Computed values

* Cs2Sr2PAs in P4mm, Vac_Sr^{×} center, 24-atom cell, μi = μi(pure element): vdW-DF2 defect formation enthalpy ΔHf 3.4 eV
* HfSnS4 in P-3m1, Vac_S^{×} center (site 2 of 4), 36-atom cell, μi = μi(pure element): MACE-MPA-0+D3(BJ) (machine-learned potential) defect formation enthalpy ΔHf 3.5 eV
* Hf2TiRh2NiAl3 in Amm2, Vac_Rh^{×} center, 27-atom cell, μi = μi(pure element): mBEEF (remark: doubtful: it includes the strain energy of another functional's geometry) defect formation enthalpy ΔHf 3.5 eV
* Sn3SiGe4 in Amm2, Vac_Sn^{×} center (next to 2 Ge, 1 Si and 1 Sn), 32-atom cell, μi = μi(pure element): MACE-MPA-0 (machine-learned potential) (remark: doubtful: a label or description may not fit the structure that was computed) defect formation enthalpy ΔHf 1.0 eV
* Hf2Zr2S5Se3 in P3m1, Li_i^{×} center, 36-atom cell, μi = μi(pure element): PBEsol (remark: doubtful: it includes the strain energy of another functional's geometry) defect formation enthalpy ΔHf -1.6 eV
* HgZn2S3 in R3, neutral Zn-on-Hg antisite (site 1 of 2), 24-atom cell, from the pure elements: MS1 (remark: doubtful: it includes the strain energy of another functional's geometry) defect formation enthalpy ΔHf -1.5 eV
* Ag3In5Sn in Cm, neutral In vacancy (site 2 of 5), 27-atom cell, from the pure elements: PBEsol defect formation enthalpy ΔHf 0.6 eV
* langasite-type Ba3Fe3Si2TaO14, Vac_Ba^{×} center, 46-atom cell, μi = μi(pure element): r²SCAN+rVV10 (remark: not the ground state) defect formation enthalpy ΔHf 9.6 eV
* Pd5Al6 in C2/m, Pd_Al^{×} center (13-fold site), aluminum-rich, 33 atoms/cell: r²SCAN+D3(BJ)-ATM defect formation enthalpy ΔHf 2.6 eV
* TaNiGe in P-62m, Ni_Ge^{×} center (next to 6 Ni and 3 Ta), 27-atom cell, μi = μi(pure element): PBEsol defect formation enthalpy ΔHf 0.2 eV
* CsAgAu2Se2 in C2/m, Au_Cs^{×} center, 36-atom cell, μi = μi(pure element): r2SCAN defect formation enthalpy ΔHf 4.0 eV
* GaAl6N3P4 in R3m, Ga_Al^{×} center (site 5 of 6), 42-atom cell, μi = μi(pure element): r2SCAN defect formation enthalpy ΔHf 0.4 eV